DFT results

Q: What does r2SCAN+rVV10 give for Ra₂CaTe₃ in P3̄m1?
A: The electron density-of-states effective mass is 0.98 m₀, the CB effective density of states at 300 K is 2.4e+19 cm⁻³, the energy offset of the second conduction band from the first is 1.22 eV, the mh is 0.69 m₀, the hole DOS effective mass is 0.66 m₀ and the valence-band effective DOS at 300 K is 1.3e+19 cm⁻³.

Task: estimate the r2SCAN+U shifted to the HSE06 gap result for CsTiF₄ in P4/nmm.
Answer: ordinary index no at 589 nm (E ⊥ c) 1.53 and refractive index at 589 nm for light polarized along c 1.57

Q: What does DFT (r2SCAN) give for Lu₂Nb₂O₇ in Fd3̄m?
A: The onset of interband transitions is 0.40 eV, the solar absorptance of an opaque sample is 82 %, the visible transmittance T_vis at a film thickness of 10 nm is 80 % and the mean ε2 over 800–2500 nm (interband only, no Drude term) is 2.9.

Q: What does DFT (r2SCAN) give for Zr₂Co₂Al in P4/mbm?
A: The calculated energy band gap is 0.0 eV.

Task: estimate the DFT (r2SCAN) result for TaMo₄ in I4/mmm.
Answer: real permittivity ε′ at 633 nm -1.4 and absorptive part ε2 of the complex permittivity for 633 nm light 30

Task: estimate the r2SCAN+rVV10 result for Pt₂S₃ in R3̄m.
Answer: ρ × λ (worst axis) 500 ×10⁻¹⁶ Ω m²

Q: What does r2SCAN+U give for Fe₂V₃O₈ in Cmc2₁?
A: The electron density-of-states effective mass is 18 m₀, the CB effective density of states at 300 K is 1.9e+21 cm⁻³, the ΔE to next CB (same spin) is 0.00 eV, the mh is 8.3 m₀, the hole DOS effective mass is 7.6 m₀ and the valence-band effective DOS at 300 K is 5.3e+20 cm⁻³.

Task: estimate the r2SCAN shifted to the HSE06 gap result for HgCd₂NpO₆ in R3.
Answer: direct optical absorption onset E_onset at 1 μm⁻¹ 3.41 eV, calculated absorption edge offset above Eg 0.39 eV, direct optical absorption onset E_onset at 10 μm⁻¹ 3.76 eV, direct contribution to the absorption coefficient at 589 nm 0.00 per μm and photovoltaic efficiency limit of a 0.5 μm film from direct optical transitions 1.7 %